Task: estimate the SevenNet-l3i5 (machine-learned potential) result for InSc3O6 in P-3m1, #164.
Answer: elastic constant C44 63.57 GPa, Poisson's ratio (Hill average) 0.329, longitudinal speed of sound in a polycrystal 7.123 km/s, transverse speed of sound in a polycrystal 3.599 km/s and elastic Debye temperature 511.9 K

Task: estimate the GGA-PBEsol result for RhYLaGe in Amm2, #38.
Answer: bulk modulus 83 GPa

Task: estimate the HSE03 result for Bi3AgO6 in P2/m, #10.
Answer: volume 15.4 Å³/atom

Task: estimate the rVV10 result for SnGaAgO4 in I-4, #82.
Answer: volume 16.8 Å³/atom

Task: estimate the GGA-PBEsol result for HfZr3C2As2 in P3m1 (remark: without LO-TO splitting).
Answer: highest zone-center phonon 517 cm-1

Task: estimate the r²SCAN result for ZnHg5S2Te4 in P3m1, #156.
Answer: density 7.326 g/cm³, mean distance to the nearest neighbour 2.645 Å, lattice constant a 4.442 Å, lattice constant c 21.79 Å and mean distance from the Hg site to its 4 nearest neighbours 2.751 Å

Task: estimate the GGA-PBEsol result for lithium aluminum disulfide in I-42d, #122.
Answer: elastic Debye temperature 395.2 K

Q: What does TASK give for Zn3BeMg2Te6 in P3m1, #156?
A: The hole mass (harmonic mean over directions) is 0.403 m_e.

Task: estimate the r²SCAN+SOC result for RuWNbTi in Pmmm, #47.
Answer: formation energy -0.31 eV/atom

When ZrO2 (fluorite, Fm-3m) at ambient pressure is measured, the thermal conductivity is 2.1 W/(m K). When ZrO2 (phase not stated) at ambient pressure is measured, the thermal conductivity is 2.09 W/(m K) (ceramic, 293 K, 3-10% porosity).
Q: What does PET-OMat-S (machine-learned potential) give for rutile-type ZrO2 in P42/mnm (at 8 GPa)?
A: The lowest optical phonon at the zone centre (negative if imaginary) is 25.74 cm⁻¹, the mean lattice thermal conductivity at 300 K is 15.94 W/(m K), the lattice thermal conductivity across the c axis at 300 K is 14.12 W/(m K), the lattice thermal conductivity along the c axis at 300 K is 19.56 W/(m K) and the mean lattice thermal conductivity at 300 K with a single isotope of each element is 16.12 W/(m K).

Q: What does SG4 give for VTaN2 in P321, #150?
A: The volume is 10.2 Å³/atom.

In experiments on Al0.5In0.5N (alloy, wurtzite, P63mc), the optical gap is 2.56 eV (film, sputtered on sapphire, degenerate n-type 10^20-10^21 cm-3, Burstein-Moss shifted).
Q: What does TASK give for InAlN2 in P-4m2 (at 1.5 GPa)?
A: The theoretical band gap is 2.15 eV.

Task: estimate the mTASK result for AuAsO2 in P21/m, #11 (-1.6% (001) biaxial strain).
Answer: theoretical band gap 2.09 eV

Task: estimate the r²SCAN result for TiRhCoZn in F-43m (at 20 GPa) (remark: without LO-TO splitting).
Answer: highest zone-center phonon 295 cm-1

Q: What does SevenNet-0 (machine-learned potential) give for Pd3PtSi8 in Pm-3m?
A: The shear modulus (Hill average) is 19.48 GPa, the Young's modulus (Hill average) is 55.46 GPa, the elastic constant C11 is 159.0 GPa, the elastic constant C12 is 102.0 GPa, the elastic constant C44 is 15.04 GPa and the Poisson's ratio (Hill average) is 0.424.

Task: estimate the GGA-PBEsol result for LiSb3O4I2 in Amm2, #38.
Answer: static dielectric constant 45.9

Task: estimate the HSE result for MoV3Se2Te6 in P3m1, #156.
Answer: magnetic moment 0.26 μB/atom

Task: estimate the GGA-PBEsol result for Sr2Sb2O2S3 in C2/m, #12 (-1.2% (001) biaxial strain) (remark: without LO-TO splitting).
Answer: highest zone-center phonon 625 cm-1

Q: What does GGA-PBEsol give for Al2W2Ti in P4/mbm, #127?
A: The formation energy is -0.03 eV/atom.

Task: estimate the BLYP+D3(BJ) result for zinc silicon nitride in R3m, #160 (-0.5% (10-10) biaxial strain).
Answer: volume 10.6 Å³/atom

Task: estimate the WC result for Si5CGe4 in R3m (-3% uniaxial strain along [0001]).
Answer: density of states within about 0.2 eV of the Fermi level 0.073 states/eV per atom

Q: What does GGA-PBEsol give for aluminum orthovanadate in Cmcm, #63?
A: The formation energy is -2.67 eV/atom.

Q: What does PBE0 give for InCd2AgS4 in I-42m, #121?
A: The theoretical smallest direct gap is 2.428 eV, the shear modulus (Hill average) is 17.92 GPa, the Young's modulus (Hill average) is 48.74 GPa, the elastic constant C11 is 71.78 GPa, the elastic constant C12 is 51.42 GPa and the elastic constant C13 is 51.55 GPa.

Q: What does GGA-PBEsol give for ordered Ba0.375Sr0.625Sn2 in Pm, #6?
A: The volume is 31.6 Å³/atom.

Q: What does r²SCAN give for ordered PbS0.5Se0.5 in I41/amd, #141 (at 2 GPa)?
A: The lowest optical phonon at the zone centre (negative if imaginary) is 31.59 cm⁻¹.

Task: estimate the GGA-PBEsol result for ScYCa4Te6 in C2/m, #12.
Answer: density of states within about 0.4 eV of the Fermi level 0.418 states/eV per atom, shear modulus (Hill average) 29.22 GPa, Young's modulus (Hill average) 73.03 GPa, Poisson's ratio (Hill average) 0.250, longitudinal speed of sound in a polycrystal 4.165 km/s and transverse speed of sound in a polycrystal 2.405 km/s

Task: estimate the r²SCAN result for Pd2PtAg in P4/mmm, #123 (constrained to the MgPtPd2 lattice).
Answer: resistivity at 300 K 6.4 μΩ cm

Task: estimate the GGA-PBEsol result for Ba2ScAsS5O in I4mm.
Answer: volume 21.2 Å³/atom

Q: What does HSE03 give for Ba2Sb in I4/mmm, #139 (-1.5% axial strain in the [110] direction)?
A: The theoretical band gap is 0.00 eV.

Q: What does SevenNet-l3i5 (machine-learned potential) give for K3AgTe in P63/m?
A: The volume is 40.1 Å³/atom.

Q: What does MVS give for half-Heusler PdScSb?
A: The theoretical smallest direct gap is 1.252 eV.

Q: What does HSE12s+SOC give for Cd3STe2 in P3m1, #156?
A: The theoretical band gap is 0.72 eV.